First-principles data

At the DFT-PBEsol level, Ga2SbN (P-4m2) (remark: doubtful: the cell and its end members may not have kept one structure) shows an enthalpy of mixing ΔH_mix from the F-43m end members GaSb and GaN of 458.7 meV/atom.